Computed values

## YNbO$_4$ (yttrium orthoniobate) (P2/c, no. 13), +2% biaxial strain in the (010) plane
GGA-PBEsol results
cell length a: 5.192 Å
lattice constant b: 5.297 Å
unit cell dimension c: 5.386 Å
mass density: 5.543 g/cc
average distance from each atom to its closest neighbor: 1.977 Å
min. Y–1NN distance: 2.324 Å
lab value: unstrained YNbO4 (β-fergusonite, C2/c): density = 5.57 g/cm³ (calculated from cell)

## Ge2SnTiO6 (P4/mmm)
PBEsol0 results
theoretical VBM–CBM gap: 3.44 eV